crystal  symmetry  system  functional  remark  result
a regular Hf atom (as a self-trapping site) near the interface of amorphous HfO2 on amorphous SiO2  -  1.7 Å into the amorphous HfO2 from interface 1, at a site bonded to 6 O, Fermi level at the VBM of amorphous HfO2  r²SCAN  one site in one model; not checked against measurements  formation energy relative to the as-built neutral site at charge 0 0.00 eV; formation energy relative to the as-built neutral site at charge -1 4.28 eV; formation energy relative to the as-built neutral site at charge -2 8.98 eV
MoF5  C2/m  -  rev-vdW-DF2  not checked against measurements; has imaginary modes; open d shells are described poorly without a U  free energy of formation at 200 °C from solid molybdenum and F2 gas at 1 bar, with harmonic phonons -2.215 eV per atom; free energy of formation at 300 °C from solid molybdenum and F2 gas at 1 bar, with harmonic phonons -2.153 eV per atom; free energy of formation at 400 °C from solid molybdenum and F2 gas at 1 bar, with harmonic phonons -2.093 eV per atom
bare Rh(111) slab  -  surface Rh atom (bonded to 9 Rh, and to P of the adsorbate; level with the adsorbate-free surface's top heavy atom; one of 2 alike) beside reacted PCl3 (split into P (on Rh) and 3 × Cl (on Rh)), at a coverage of 1.01/nm²  r2SCAN on r2SCAN+rVV10 geometries  other products may be lower  ground-state q_Bader(Rh) -0.10 e; atoms-in-molecules (AIM) charge on Rh with the core vacancy present and its charge counted -0.21 e; range of initial-state Rh 3d5/2 core-level shifts among like atoms (max − min) 0.06 eV
reaction Hf(Cp)* → Hf* + (Cp)* on Hf/N-terminated HfN(100)  -  -  rev-vdW-DF2  the saddle has no imaginary mode on a rigid slab; close to its periodic image, so may depend on the cell's size; a much lower path may exist  Hf-C separation at the saddle point for the dissociating bond 3.90 Å; q_ads(TS), net Bader charge -0.48 e; zero-point vibrational energy correction to the forward reaction barrier -0.06 eV
gas-phase reaction [InMe2Cl]2 → 2 InMe2Cl  -  -  ωB97M-V//PBE0-D3(BJ)  -  ΔH_diss(298 K) 134.9 kJ mol⁻¹; free energy change ΔG for the reaction at 298 K, 1 bar 86 kJ mol⁻¹; free energy change ΔG for the reaction at 500 K, 1 bar 50 kJ mol⁻¹; free energy change ΔG for the reaction at 700 K, 1 bar 14 kJ mol⁻¹
tungsten at the coincidence-lattice interface between Ru(0001) and the N-terminated (000-1) face of wurtzite-structure AlN  -  1 solute per 0.76 nm², 4:3 surface unit cell match, twist angle 30°, AlN strain 0.5% and 0.5%  RPBE  not checked against measurements; an idealized interface, with no sites tried inside the AlN  solute segregation energy to the lowest-energy site from a substitutional site in bulk Ru (negative if bound) -0.34 eV
gaseous Zr(NEtMe)2⁻  -  doublet, anion of: bis(ethylmethylamido)zirconium  r2SCAN-D4//ωB97X-D3(BJ)  -  electronic energy of the quartet relative to the doublet 0.29 eV
aqueous cleavage of the Si-C bond of Si(OH)3-CH2Cl (a cluster model of a low-k film, as made or after a plasma) by F⁻  -  associative attack at 1 molar etchant, with 3 more water molecules included explicitly  ωB97M-V/C-PCM//B3LYP-D4  this method missed its lab check  largest free energy barrier at 25 °C measured from the reactants or any preceding minimum 112.8 kJ mol⁻¹; base-10 logarithm of the per-bond Eyring rate in s⁻¹ at 25 °C and an etchant concentration of 1 mol L⁻¹ -7.0
bare Mo(110)  -  reaction GaMe3 → GaMe2* + Me* (GaMe3 = trimethylgallium) at a full inhibitor layer of butanethiol (bound by BuSH → C4H9S* + ½ H2; 5.9 per nm²), 1.54 nm² cell, gas at 10 Pa  transition-state theory on r2SCAN+rVV10  not checked against measurements; a higher saddle may lie on the way; from a constrained structure, not a true saddle; the inhibitors move aside, over an unknown barrier; the product can fall back, so it assumes a further step that takes 1 s; the top may be a constrained point on the way into the layer; with estimated vibrations  log10 of the site-normalised net rate (s⁻¹) at 150 °C, parallel reactions not considered -28.2; log10 of the site-normalised net rate (s⁻¹) at 250 °C, parallel reactions not considered -25.5; log10 of the site-normalised net rate (s⁻¹) at 350 °C, parallel reactions not considered -23.7
amorphous SiO2 surface bearing 4.1 OH groups per nm²  -  RuO4 adsorbed on a full inhibitor layer of methanesulfonic acid (bound by MeSO3H + OH* → CH3SO3* + H2O; 3.4 per nm²), less one molecule per cell,, supercell area of 1.45 nm²  rev-vdW-DF2//r2SCAN+rVV10  not checked against measurements; one patch of a glass that a learned potential made; the slab has a lower form  molecular ΔE_ads (negative for binding) -0.48 eV
reconstructed, initially bare β-Ga2O3(010) surface with 5.1 HBr/nm² adsorbed  -  cell area 1.37 nm²  r2SCAN+rVV10  a rebuilt layer, which a real surface needn't reach; from a provisional projection  mean ICOHP in the starting surface of the oxygen–gallium back bonds that remain intact, surface O subsequently bonded to 1 added H -5.88 eV; ⟨ICOHP⟩ of intact O–Ga backbonds, after modification, surface O with 1 added H -5.45 eV
second intermediate in the aqueous cleavage of the Si-Si bond of Si(OH)F2-SiH3 (a cluster model of silicon) by F⁻  -  3 further explicit waters, etchant at 1 mol/L, associative path; at this point: with the bond broken and a new group on the center  B3LYP-D4/C-PCM  -  Si–Si distance to the leaving group 4.183 Å
C interstitial near the SiO2/4H-SiC(11-20) interface  -  0.9 Å into the amorphous SiO2 from interface 1, bonded to 1 C + 1 O at charge +2, bonded to 1 O at charge -2  HISS  one site in one model; includes a wider rearrangement of the stack; the defect moves or rebonds away from this site; the same calculation in HSE06 missed its lab check  position of the +2/0 charge transition level relative to the valence-band maximum of 4H-SiC 0.65 eV
Sb in place of one Ta atom 4.2 Å below the Si-terminated TaSi2(10-12) surface  -  -  RPBE on rescaled rev-vdW-DF2 geometries  the same calculation in rev-vdW-DF2 missed its lab check on pure metals; metastable, as a structure with a displaced host atom lies lower  energy change on replacing one tantalum atom with antimony drawn from gaseous SbH3 less 3/2 H2, the removed atom going to solid tantalum 4.15 eV
gaseous InEt⁺  -  doublet, cation of: ethylindium  ωB97X-D3(BJ)  -  Hirshfeld charge of the indium atom 0.77 e; total Hirshfeld charge of the C₂H₅ ligand 0.23 e; spin population (Hirshfeld) of the indium atom 0.31; Hirshfeld spin population of the C2H5 ligand 0.69
initially bare wurtzite ZnO(10-10), after replacing 8.9 O per nm² by S  -  1.34 nm² cell  RPBE//r2SCAN+rVV10  a rebuilt layer, which a real surface needn't reach  shift of the vacuum level from the unmodified surface, relative to the potential deep in the slab 0.72 eV
SiH3 adsorbed at the (011) face of IrSi with Si termination (axis convention b < a < c)  -  -  rev-vdW-DF2  some starts fell apart, so it may be short-lived  nearest-neighbour Si_ads–Ir_surf distance 2.36 Å; nearest-neighbour H_ads–Ir_surf distance 1.72 Å; maximum Si-H bond length within the adsorbate 1.78 Å
amorphous In-Ga-Zn-O (In:Ga:Zn = 1:4:1)  -  O atom (neighbours Ga at 1.86 Å (which has 4 O), In at 2.12 Å (3 O), In at 2.17 Å (6 O); 3.28 Å from the defect) at an O vacancy (charge +1; the missing O was bonded to 1 In and 2 Ga; nearest metals In at 1.6 Å, Ga at 2.6 Å, Ga at 3.1 Å, Zn at 3.3 Å and Ga at 3.4 Å)  HSE06 on r2SCAN geometries  a learned potential made the glass; this form is never the stable one in HSE06  s contribution to the local spin moment in the PAW sphere 0.007 electrons; p-orbital spin population in the atom's PAW sphere 0.047 electrons
free pair of neutral titanium and molybdenum atoms  -  lowest state found, E(AB) − E(A) − E(B)  scalar-relativistic Hartree-Fock  not checked against measurements  interaction energy at a separation of 0.6 Å 903.4 eV; interaction energy at a separation of 0.7 Å 532.5 eV; interaction energy at a separation of 0.8 Å 307.8 eV; interaction energy at a separation of 0.9 Å 182.2 eV; interaction energy at a separation of 1 Å 110.7 eV; interaction energy at a separation of 1.1 Å 68.94 eV
WC-type tantalum nitride  -  r2SCAN-relaxed structure  r²SCAN  its Fermi surface is small, so slight doping could change this greatly  (ρ₀λ)_a, constant mean free path 202 ×10⁻¹⁶ Ω m²; ρ₀λ product along c (constant mean free path approximation) 385 ×10⁻¹⁶ Ω m²; constant-mean-free-path ρλ (harmonic mean over the three principal axes) 240 ×10⁻¹⁶ Ω m²
loss of CO from NbCl5(CO) to give NbCl5 in the gas phase  -  -  PBE0-D3(BJ)//ωB97X-D3(BJ)  not checked against measurements  dissociation energy at 0 K 0.38 eV
transition structure for the gas-phase insertion reaction between TiF4 and SiCl2 to give Ti(SiCl2F)F3  -  singlet-state reaction  ωB97X-D3(BJ)  -  imaginary frequency ν‡ (absolute value) 257 cm-1; total Hirshfeld charge of the reactant 1 fragment -0.10 e
amorphous In-Ga-Zn-O (In:Ga:Zn = 10:1:1)  -  O atom (bonded to 4 In; 2.93 Å from the defect) at interstitial H (charge -1; as H on metal; nearest metals In at 1.8 Å, In at 2.1 Å, In at 2.8 Å, In at 2.8 Å and In at 2.8 Å)  r²SCAN  not checked against measurements; a learned potential made the glass; usually not the lowest form at this charge; without the cell's charged background, about 0.2 eV higher per unit of positive charge; with the core hole its sign may differ  initial-state ΔBE(O 1s) vs. the O mean in the defect-free film -0.23 eV; initial-state oxygen 1s core-electron binding energy minus that of the same atom without the defect 0.10 eV
bulk HfF4  C2/c  etch reaction HfF4(s) + iPrOH(g) → HfF3(OiPr)(g) + HF(g)  rev-vdW-DF2//r2SCAN+rVV10  only r2SCAN+rVV10 has a lab check's verdict  ΔE_overall per atom removed 2.29 eV